Computed values

1. initially adsorbate-free Mo(110) slab with H added at an areal density of 10.7 nm⁻², recoil ejection of H from the surface, outermost surface H, 3-fold coordinated to Mo, one run after a 3.305 eV kick straight out along the normal, lateral cell area 0.84 nm², 0 K: r²SCAN molecular dynamics maximum restoring force on the H atom 2.05 eV/Å, outward z-displacement of H at max. force 0.98 angstrom, polar ejection angle θ as the H clears the surface 22 degrees, in-plane kinetic energy of H on leaving the surface 0.02 eV, slab kinetic energy at the moment of H escape 0.02 eV, displacement of the most displaced slab atom as the hydrogen atom clears the surface 0.04 angstrom